Calculated properties

We ran r²SCAN on a suspended (001)-oriented film, 0.64 nm in thickness, of titanium disilicide (space group Fddd, orthorhombic) (a < b < c setting, 3 atomic layers thick, ordered H adlayer on the top surface at 5.1 atoms/nm², T = 300 K, transport along [11̄0]) (remark: not checked against measurements) and found that its width-normalized ballistic conductance at ΔEF = -0.2 eV is 3.57 G₀/nm, its width-normalized ballistic conductance at ΔEF = -0.1 eV is 3.07 G₀/nm, its width-normalized ballistic conductance at ΔEF = +0.1 eV is 3.23 G₀/nm and its width-normalized ballistic conductance at ΔEF = +0.2 eV is 4.34 G₀/nm.